First-principles data

## perovskite BaTiO3 with 6 Ca for Ba and 6 Zr for Ti in 8 formula units, one quasi-random cell, stress-free, space group Cc
r²SCAN+rVV10 results
remark: not checked against measurements
O weight at the valence band maximum (VBM): 0.97
Ti contribution to the conduction band minimum: 0.64
Zr contribution to the conduction band minimum: 0.24
O contribution to the conduction band minimum: 0.07

## a (100) superlattice of anatase TiO2 and GeO2, 2 and 1 cation planes in turn, stress-free, space group Imma
r²SCAN+rVV10 results
remark: not checked against measurements
O weight at the valence band maximum (VBM): 0.99
Ti contribution to the conduction band minimum: 0.94
O contribution to the conduction band minimum: 0.06

## perovskite-phase BaZrO3 with 1 gallium and 1 tantalum co-substituted for zirconium in every 8 formula units, lowest-energy configuration found, relaxed to zero stress, space group P4/m
r²SCAN+rVV10 results
remark: not checked against measurements; its symmetry isn't settled
O weight at the valence band maximum (VBM): 0.99
Zr contribution to the conduction band minimum: 0.54
Ta contribution to the conduction band minimum: 0.37
O contribution to the conduction band minimum: 0.06

## perovskite PbTiO3 with 4 Ti replaced by Zr in a supercell of 8 formula units, one special quasirandom structure, stress-free, monoclinic Cc
r²SCAN+rVV10 results
remark: not checked against measurements
O weight at the valence band maximum (VBM): 0.67
Pb weight at the valence band maximum (VBM): 0.31
Ti contribution to the conduction band minimum: 0.81
O contribution to the conduction band minimum: 0.10
Zr contribution to the conduction band minimum: 0.06